compound & symmetry & case & method & remark & E$_{f}$ [eV] \\
\hline
In3Ga2Al3N8 & P3m1 & neutral Al-on-Ga antisite (site 2 of 2), 48-atom cell, from the pure elements & PET-OMat-S (machine-learned potential) & - & -1.79 \\
Al$_{2}$CTe & R3m, #160 & neutral Al-site vacancy (4-fold site), pure-element reservoirs, 28-atom supercell & LDA & doubtful: it includes the strain energy of another functional's geometry & 2.26 \\